Computed values

GGA-PBEsol gives a Te substitutional on As (site 1 of 2) in As2 B5 N3 [Cm] (1/6 substitution) a ΔE_sub of 3.97 eV. SevenNet-0 (machine-learned potential) gives melilite-type Be₂Y₂SiO₇(100) (10.9 Å thick) a surface energy σ of 1.14 J m-2. r²SCAN gives a neutral vacancy on the Se sublattice (next to 6 Zr) in C1 Se1 Ti1 Zr1 [P6̄m2] (vs. pure elements, 32 atoms/cell) a defect formation energy of 3.72 eV. r²SCAN predicts that a P substitutional on N in As1 In3 N1 Sb1 [Imm2] (1/5 substitution) has a density of states within about 0.4 eV of the Fermi energy of 0.159 states/eV per atom. r²SCAN predicts that Ba3 Lu4 O9 [R3] has a formation energy from the elements of -3.52 eV per atom. BEEF-vdW predicts that As4 La2 Ni3 Ru1 [C222] has a density of states within about 0.4 eV of the Fermi energy of 0.597 states/eV per atom. HSE gives Cd4 S3 Se1 Te2 Zn2 [Cm] (remark: doubtful: it includes the strain energy of another functional's geometry) an E_mix (ref. Cd₂ZnS₂Te and Cd₂ZnSe₂Te, both P3m1) of 8.642 meV atom⁻¹. r2SCAN+SOC predicts that Sb substituting for Ge in BaAuAl2Ge [I4mm] (1 in 5) has a density of states within about 0.4 eV of the Fermi energy of 0.298 states/eV per atom. HSE12 gives K1 Na1 O2 Zn1 [C2/c] a theoretical E_gap of 3.85 eV. LAK gives RbBi2 [Fd-3m] (remark: doubtful: the k-mesh, or the interpolation on it, may be too coarse) a density of states within about 0.4 eV of the Fermi energy of 0.324 states/eV per atom. SevenNet-0 (machine-learned potential) predicts that Pb substituting for Si in NpNi2Si2 [I4/mmm] (1 in 16) has a ΔE_sub of 2.44 eV. PET-MAD-S 1.6 (machine-learned potential) predicts that Au3 Cu1 In2 Sn3 [P3m1] has a C11 of 95.90 GPa, a C12 of 65.01 GPa, a C13 of 58.16 GPa, a C33 of 92.19 GPa and a C44 of -11.91 GPa. TASK predicts that LaScO₃ (lanthanum scandate) [P2₁/m] (remark: doubtful) has a hole effective mass (harmonic mean over directions) of 2.041 m₀. PET-MAD-S 1.6 (machine-learned potential) gives Ag1 Al1 Au4 Mg2(112̄0) [R3̄m] (6.8 Å thick) a surface energy σ of 0.96 J m-2. PET-OMat-S (machine-learned potential) gives an Au substitutional on Pd (site 1 of 2) in La8 Pd5 Pt1 [I4̄] (1/10 substitution) a ΔE_sub of 0.08 eV. GGA-PBEsol gives Al4 Au1 Fe2 Rh5 [I4/mmm] an atomic volume of 13.5 A^3/atom.